ωB97M-V//ωB97X-D3(BJ) run on gas-phase ion-pair formation e⁻ + Me-amd → CH3NCNCH3⁺ + CH3⁻ + e⁻, parent molecule: the neutral radical of the N,N'-dimethylacetamidinato ligand (remark: not checked against measurements) finished: thermodynamic threshold energy at 0 K = 9.76 eV
PBE0-D3(BJ)//ωB97X-D3(BJ) run on gas-phase dissociative electron attachment e⁻ + ZrCl3(OMe) → ZrCl2(OMe) + Cl⁻ (remark: not checked against measurements) finished: thermodynamic threshold energy at 0 K = 1.44 eV